- Hf6FeGa2 (space group P-62m), (0001) surface, ending in Hf3Ga2 over Hf3Fe: r2SCAN meta-GGA E_vac − EF 3.45 eV
- tetragonal NbPd₆Au(100) slab (space group P4/mmm), terminated by 4 Pd, with NbPd₂Au beneath: r2SCAN meta-GGA E_vac − EF 4.84 eV